Q: What does PBEsol ΔSCF on r2SCAN+rVV10 geometries give for a Cl atom (bonded to Mo, and to Hf of the surface; accepting an H bond from N) of intact adsorbed MoO2Cl2 on aminated m-HfO2(001) with 3.8 bridging NH2/nm² and 3.8 bridging OH/nm² (coverage 0.95 per nm²) (remark: its lab check passed, but had no case like this; the surface is metastable, as it has a lower form)?
A: The Cl 2p3/2 core-level binding energy (CLBE, from the surface's pre-adsorption vacuum level, aligned to one measured peak) is 202.82 eV.